First-principles data

| Formula | Symmetry | Theory | Remark | Formation energy referenced to the Cm phases of WHfTe₄ and WHfS₄ [meV/atom] |
|---|---|---|---|---|
| WHfTe2S2 | Cm | rVV10 | doubtful: the cell and its end members may not have kept one structure | -10.65 |